First-principles data

Se1 Sn4 Te3 [P2/c]; r2SCAN+rVV10; total magnetic moment per atom 0.00 μB per atom
perovskite YScO3; derived from HSE06, and from the study of self-trapping (r2SCAN, with the carrier's self-interaction removed), with any spin-orbit correction; theoretical conduction band minimum relative to the small hole polaron level, with any spin-orbit correction to Eg 4.49 eV
Ca7 Ce8 Cu1 H48 Re8 [R3m]; r²SCAN (remark: the magnetic order is undecided); total magnetic moment per atom 0.10 μB per atom
Al3 B2 Ru4 (100) [P4/mmm]; r²SCAN; r2SCAN molecular adsorption energy of H2O -0.77 eV
Sc5 Si3 [P6_3/mcm], H in an interstitial position (H_i); r²SCAN; single-atom hydrogen binding energy in the host 1.02 eV; relaxation volume of one H interstitial -2.5 Å^3; net cell magnetic moment change ΔM for one added H atom 0.00 Bohr magnetons
CuScSnS3 [Cmc21]; r2SCAN+rVV10; volume per atom 19.9 A^3/atom
As2 Cs2 Ni1 [Cmcm]; r²SCAN; calculated density 4.86 g/cm³; energy relative to the most stable decomposition products -34 meV per atom; E_coh 2.90 eV atom⁻¹
BiAlTe [Pnma], gap: HSE06, wavelength: 589, thickness: 500; r2SCAN+rVV10; theoretical Kane parameter Ep for the transition across the lowest direct bandgap 0.78 eV
Sc2Se5O13 [P-1]; r²SCAN; formation enthalpy -1.57 eV atom⁻¹
GeSiTe3 [P-31m]; HSE; volume per atom 30.1 A^3/atom
Ca16NiSi7O32 [P1]; HSE; theoretical energy gap 1.72 eV
Ba2 Ge1 O5 Pb1 [P2_1]; G₀W₀@r2SCAN (with r2SCAN's spin-orbit coupling added); theoretical spin-orbit-corrected G0W0 minimum direct gap 4.26 eV; theoretical Eg,dir − Eg (G0W0+SOC) 0.00 eV
In1 Th2 Zn2 (111) [Cmmm]; r²SCAN; vacuum work function 3.56 eV
Bi2 C3 Zr5 [R-3m]; r²SCAN; calculated density 8.58 g/cm³; energy relative to the most stable decomposition products 2 meV per atom; E_coh 6.40 eV atom⁻¹; DOS at the Fermi level 0.38 per eV per atom
wurtz-kesterite Ag2ZnSiS4, carriers: electrons; HSE06 with spin-orbit coupling where it matters, over all directions; me* 0.24 m_0
Al6 Co1 Ga2 (11-20) [P-62m], non-spin-polarized; r²SCAN; surface energy per unit area 1.25 J/m^2